WRu2Be [Fm-3m] by DFT-r2SCAN => shear modulus 135 GPa, Young's modulus 350 GPa
Ca2Y2Sn2O [I4/mmm] by r2SCAN+rVV10 => shear modulus 47 GPa, Young's modulus 116 GPa
Pb2Cu(BO3)2 [C2/m] by r2SCAN+rVV10 => shear modulus 28 GPa, Young's modulus 76 GPa
AcCuSn [P-6m2] by DFT-r2SCAN => shear modulus 34.1 GPa, Young's modulus 87.4 GPa
CsAsTeO6 [P312] by r2SCAN+rVV10 => shear modulus 31 GPa, Young's modulus 82 GPa
InIrS [Pmn21, orthorhombic] by DFT-r2SCAN => shear modulus 69 GPa, Young's modulus 175 GPa
BP3N6 [P1, triclinic] by DFT-r2SCAN => shear modulus 142 GPa, Young's modulus 332 GPa
CaMo2O7 [Cmme, orthorhombic] by DFT-r2SCAN => shear modulus 17 GPa, Young's modulus 40 GPa
Tl2CdI2Cl2 [I4/mmm, tetragonal] by DFT-r2SCAN => shear modulus 9 GPa, Young's modulus 24 GPa
LaCuGeSe4 [I-4, tetragonal] by r2SCAN+rVV10 => shear modulus 21.3 GPa, Young's modulus 56 GPa
CsGeBr2F [Cm, monoclinic] by DFT-r2SCAN => shear modulus 5 GPa, Young's modulus 13 GPa
D019 Mg0.75Cd0.25 by DFT-r2SCAN => shear modulus 25.7 GPa, Young's modulus 65 GPa
NaTlF4 [I41/amd, tetragonal] by r2SCAN+rVV10 => shear modulus 30 GPa, Young's modulus 80 GPa
KLaPt2S6 [C2/m, monoclinic] by DFT-r2SCAN => shear modulus 11 GPa, Young's modulus 29 GPa
Ca2EuPt3P3 [P-62m, hexagonal] by r2SCAN+rVV10 => shear modulus 42 GPa, Young's modulus 111 GPa
MgNiCuIn [F-43m, cubic] by DFT-r2SCAN => shear modulus 46 GPa, Young's modulus 120 GPa
alpha-LiBO2 by r2SCAN+rVV10 => shear modulus 42 GPa, Young's modulus 105 GPa
K2Mg(CO3)2 [R-3m, rhombohedral], spin-restricted by DFT-r2SCAN => shear modulus 28 GPa, Young's modulus 73 GPa
ErRh2Si [Pnma, orthorhombic] by DFT-PBE => shear modulus 57.1 GPa, Young's modulus 153 GPa
NbReGa8 [Pm-3m, cubic] by DFT-r2SCAN => shear modulus 65 GPa, Young's modulus 159 GPa
LiAl2Br6Cl [P21, monoclinic] by r2SCAN+rVV10 => shear modulus 5 GPa, Young's modulus 13 GPa
YBe2Si2 [I4/mmm] by DFT-r2SCAN => shear modulus 21.5 GPa, Young's modulus 60 GPa
Ti4CN3 [Pm-3m, cubic] by DFT-r2SCAN => shear modulus 211 GPa, Young's modulus 509 GPa
BaAg2C4 [P4/mmm, tetragonal] by r2SCAN+rVV10 => shear modulus 16.6 GPa, Young's modulus 44 GPa